At the mBJ level, Ag substituting for Mo in wolframite-type MgMoO4 (P2/c) (25% Ag) shows a total magnetization of the cell of 1 Bohr magnetons and a maximum atom-resolved spin moment of 0.705 Bohr magnetons.
At the DFT-PBEsol level, Co at the Mg position (6-fold site) in Mg₂O₄Si (Cmc2₁) (12.5% Co-doped) shows a total magnetization of the cell of 3 Bohr magnetons and a maximum atom-resolved spin moment of 2.449 Bohr magnetons.
At the DFT-PBEsol level, Ir substituting for Ti in LiNbO3-type MgTiO3 (R3c) (25% Ir) shows a total magnetization of the cell of 1 Bohr magnetons and a maximum atom-resolved spin moment of 0.464 Bohr magnetons.
According to AM05, a neutral C vacancy in RbCuC2 (P42/mmc) (32-atom cell) has a total magnetization of the cell of 2 Bohr magnetons and a maximum atom-resolved spin moment of 1.271 Bohr magnetons.
According to DFT-r2SCAN, Sb at the Pb position in Cd₃PbSSe₃ (Pmm2) (1-in-4 replacement) has a total magnetization of the cell of 1 Bohr magnetons and a maximum atom-resolved spin moment of 0.316 Bohr magnetons.
According to DFT (LDA), the neutral Li self-interstitial in AgBiCl₆Li₂ (R3) (30 atoms/cell) has a total magnetization of the cell of 1 Bohr magnetons and a maximum atom-resolved spin moment of 0.411 Bohr magnetons.
According to HISS, Mg at the Li position in a sheet of I₆Li₂Pd (1-in-8 replacement) has a total magnetization of the cell of 1 Bohr magnetons.
According to DFT-PBEsol, a neutral vacancy on the As sublattice (site 2 of 2) in AsIn₂Sb (P1) (32 atoms/cell) (remark: doubtful) has a total magnetization of the cell of 0.312 Bohr magnetons and a maximum atom-resolved spin moment of 0.023 Bohr magnetons.
At the mTASK level, neutral H at an interstitial site in In₃N₇Sc₄ (Imm2) (28 atoms/cell) (remark: doubtful) shows a total magnetization of the cell of 0.157 Bohr magnetons and a maximum atom-resolved spin moment of 0.021 Bohr magnetons.
According to DFT-PBEsol, Bi at the Te position in Cd₂SeTe (I4̄2d) (1-in-8 replacement) (remark: doubtful) has a total magnetization of the cell of 0.335 Bohr magnetons and a maximum atom-resolved spin moment of 0.089 Bohr magnetons.
According to DFT (LDA), a neutral vacancy on the Sr sublattice (6-fold site) in Sr₄Te₃ (R3̄m) (28 atoms/cell) (remark: doubtful: the moment doesn't fit the electron count, so bands are partly filled on this k-mesh) has a total magnetization of the cell of 0.887 Bohr magnetons and a maximum atom-resolved spin moment of 0.106 Bohr magnetons.
At the DFT-r2SCAN level, As at the Si position in HP-clinoenstatite MgO₃Si (1-in-8 replacement) shows a total magnetization of the cell of 1 Bohr magnetons and a maximum atom-resolved spin moment of 0.266 Bohr magnetons.
At the DFT-r2SCAN level, Se at the Al position in AlO₃Y perovskite (1-in-8 replacement) shows a total magnetization of the cell of 1 Bohr magnetons and a maximum atom-resolved spin moment of 0.337 Bohr magnetons.
According to DFT-r2SCAN, Bi at the Zr position in F₄Zr (I4₁/amd) (1-in-8 replacement) has a total magnetization of the cell of 1 Bohr magnetons and a maximum atom-resolved spin moment of 0.202 Bohr magnetons.
At the SCAN level, N at the O position (site 1 of 3) in O₃SiZn (R3m) (16.7% N-doped) shows a total magnetization of the cell of 1 Bohr magnetons and a maximum atom-resolved spin moment of 0.569 Bohr magnetons.
According to DFT-r2SCAN, Pb at the Ga position in Ca₃Ga₂P₄ (C2/c) (12.5% Pb-doped) has a total magnetization of the cell of 1 Bohr magnetons and a maximum atom-resolved spin moment of 0.118 Bohr magnetons.